Simulation summary

When arsenopyrite-type OsAsS is calculated with r2SCAN+rVV10, the shear modulus is 131 GPa and the Young's modulus is 319 GPa.